| Compound | Symmetry | Case | Method | Remark | Result |
|---|---|---|---|---|---|
| Sc3SnO2 | P6_3/mmc, hexagonal | - | GGA-PBEsol | - | atomic volume 14.3 Å³/atom |
| CaCrNiAs2 | I-4m2 | spins 120° spiral | GGA-PBEsol | - | mean density of states in a window of roughly ±0.4 eV centred on EF 0.718 states/eV per atom; highest spin moment of any atom 1.077 μB |
| TiVO4 | I41md | -1% uniaxial strain along [100] | HSE06 | - | computed energy gap 2.10 eV |
| C8H8N2O2 | C2/c, monoclinic | at 3 GPa | rVV10 | - | computed energy gap 2.20 eV |
| C15H7Cl2N4O2 | P21/c | at 0.5 GPa | r2SCAN+D4 | - | electron effective mass m* 0.94 m_e |
| ZnGeO3 ilmenite | - | - | MS-B86bl | doubtful | hole effective mass (harmonic mean over directions) 2.135 m_e |
| Co2Ni2GeSi | P4mm | - | HISS | - | computed energy gap 0.00 eV |
| C5H5ClIAs | P2_1/m, monoclinic | at 1 GPa | PBEsol+D3(BJ) | doubtful | hole effective mass (harmonic mean over directions) 2.709 m_e |
| Pt5PbP | P4/mmm | +2.4% biaxial strain in the (110) plane | r²SCAN | - | strain perpendicular to the (110) plane -1.423 % |
| chalcopyrite AgGaS2 | I-42d | +3.6% biaxial strain in the (100) plane | PET-MAD-S 1.6+D3(BJ) (machine-learned potential) | - | strain energy 9.082 meV/atom; direction-averaged in-plane stress σip (positive for tension) 1.875 GPa |
| Al5Ga3Sb4As4 | Cm, monoclinic | - | WC | doubtful: the gap is so narrow that the bands may be crossed or inverted | computed lowest direct bandgap 0.108 eV |
| HfZr2Cu | P4/mmm, tetragonal | - | LDA | - | wavenumber of the lowest-lying optical phonon at the Brillouin zone centre (negative if imaginary) 95.90 1/cm |